We ran LDA on silver on the copper site in trigonal yttrium scandium copper oxide (YScCu$_{2}$O$_{4}$) (P$\bar{3}$m1) (1 out of 8) (remark: doubtful: it includes the strain energy of another functional's geometry) and found that its substitution energy E$_{sub}$ is 0.39 eV. We ran r²SCAN on lead on the aluminum site (9-fold site) in monoclinic intermetallic La$_{3}$Cu$_{2}$Al$_{3}$ (P2$_{1}$/m) (1 out of 12) and found that its substitution energy E$_{sub}$ is -0.61 eV. When sulfur on the phosphorus site (site 3 of 3) in monoclinic In$_{7}$NP$_{6}$ (Cm) (1 out of 12) is calculated with r²SCAN, the substitution energy E$_{sub}$ is -0.49 eV. We ran HSE06 on Zr substituting for Ti (site 1 of 2) in Ba4Ti3O10 (Fmm2) (1 in 6) and found that its substitution energy E$_{sub}$ is -0.84 eV. We ran MACE-MPA-0 (machine-learned potential) on In substituting for Hg in Cu2HgSiS4 (Pmn21) (1 in 4) and found that its substitution energy E$_{sub}$ is -0.54 eV. We ran HSE06 on lutetium on the lanthanum site in hexagonal intermetallic LaCo$_{2}$ (P6/mmm) (1 out of 8) (remark: doubtful: it includes the strain energy of another functional's geometry) and found that its substitution energy E$_{sub}$ is -0.26 eV. We ran vdW-DF2 on a zinc substitutional in diamond-cubic germanium (1 out of 54) (remark: doubtful: it includes the strain energy of another functional's geometry) and found that its substitution energy E$_{sub}$ is 0.45 eV. When boron on the germanium site in monoclinic GeCu$_{2}$O$_{4}$ (C2/c) (1 out of 4) is calculated with BEEF-vdW (remark: doubtful: it includes the strain energy of another functional's geometry), the substitution energy E$_{sub}$ is 0.22 eV. When tin on the magnesium site in cubic intermetallic MgZrRhZn (F$\bar{4}$3m) (1 out of 8) is calculated with PET-OMat-S (machine-learned potential), the substitution energy E$_{sub}$ is -0.29 eV. When lutetium on the yttrium site (12-fold site) in cubic yttrium oxide (Y$_{4}$O) (Pm$\bar{3}$m) (1 out of 32) is calculated with r²SCAN, the substitution energy E$_{sub}$ is -0.07 eV. When nickel on the scandium site (site 2 of 2) in orthorhombic scandium sesquisulfide (Fddd) (1 out of 16) is calculated with PBEsol, the substitution energy E$_{sub}$ is 5.73 eV. When silicon on the tellurium site in cubic beryllium telluride (F$\bar{4}$3m) (1 out of 27) is calculated with PBEsol (remark: doubtful), the substitution energy E$_{sub}$ is 3.52 eV. We ran HSE06+D3(BJ) on P incorporated on the S sublattice (site 4 of 4) in W₂VReS₈ (Pmm2) (1-in-16 replacement) (remark: doubtful: it includes the strain energy of another functional's geometry) and found that its substitution energy E$_{sub}$ is 1.94 eV. When cobalt on the palladium site (site 5 of 5) in tetragonal intermetallic MnPd$_{12}$Au$_{3}$ (P4/mmm) (1 out of 24) is calculated with PET-OMat-S (machine-learned potential), the substitution energy E$_{sub}$ is 0.39 eV. We ran PBEsol on hafnium on the niobium site in tetragonal vanadium niobium tantalum carbide (VNb$_{2}$TaC$_{4}$) (P4/mmm) (1 out of 8) (remark: doubtful) and found that its substitution energy E$_{sub}$ is -0.67 eV. When bismuth on the selenium site (site 2 of 3) in monoclinic hafnium triselenide (P2$_{1}$/m) (1 out of 24) is calculated with vdW-DF-cx (remark: doubtful: it includes the strain energy of another functional's geometry), the substitution energy E$_{sub}$ is 0.78 eV.